Computed values

Compound  Space group  Method  Energy of mixing from ZnCN2 and MgCN2 in the I-42d structure [meV/atom]
ordered Mg$_{0.5}$Zn$_{0.5}$CN$_{2}$  I2$_{1}$2$_{1}$2$_{1}$  r2SCAN  0.990